Calculations on the Vac_O defect in rutile GeO2 (P42/mnm) (spin-polarized, total moment 0 μB at charge state +2 and 1 μB at charge state +1) with DD-r²SCAN (remark: one charge is never the lowest (negative U); such barriers missed their lab check, and real ones can be far lower) yield a classical capture barrier from the configuration-coordinate curves (hole capture at charge +1) of 0.75 eV. With HSE, we obtain for the Se_O defect in monoclinic ZrO2 (P21/c) (O site type: 4 × Zr at mean 2.21 Å, spin polarization 1 μB at q = +5 and 0 μB at q = +4) (remark: it has rearranged away from the named sites; one charge is never the lowest (negative U); an unsure charge correction; such energies were too low in their lab check) a vertical emission energy if radiative (electron capture at charge +5) of 4.07 eV.